SeSn3SrTe3 (Amm2, No. 38) by HISS → effective mass of electrons 0.12 m_0
Ba2N4TiZr (P4mm, No. 99) by MN15-L → effective mass of electrons 0.33 m_0
BaCaCdO3 (Cmcm) by TASK → effective mass of electrons 0.56 m_0
CsBaP (P4/nmm) by DFT-PBEsol → effective mass of electrons 0.28 m_0
Br2CsFGe (P2_1/m, No. 11) by DFT-r2SCAN (remark: doubtful) → effective mass of electrons 0.58 m_0
ordered Sr0.75Ca0.25O (Cmmm, No. 65) by AM05 (remark: doubtful) → effective mass of electrons 0.53 m_0
Ba2Bi2O2S3 (C2/m, No. 12) by DFT-PBEsol → effective mass of electrons 0.41 m_0
BaPtH4 (Immm) by MS2 → effective mass of electrons 0.34 m_0
CrIn2O8Sb (Cmmm, No. 65) by DFT-r2SCAN → effective mass of electrons 1.09 m_0
Hf2S2Se4Zr (P3m1, No. 156) by rVV10 → effective mass of electrons 0.61 m_0
ClCsF2 (R-3m, No. 166) by MS1 → effective mass of electrons 1.47 m_0
AgBaBiS3 (P2_1/m, No. 11) by HISS → effective mass of electrons 0.38 m_0
CaSnTi2O6 (Amm2) by DFT (LDA) → effective mass of electrons 1.14 m_0
ordered Al0.25Ga0.75Se2 (P1, No. 1) by rVV10 → effective mass of electrons 0.28 m_0
KLiO (P4/nmm, No. 129) by DFT-r2SCAN → effective mass of electrons 0.53 m_0
ordered Sb2Te0.5Se2.5 (Cm, No. 8) by AM05 (remark: doubtful: the gap is so narrow that the bands may be inverted) → effective mass of electrons 1.16 m_0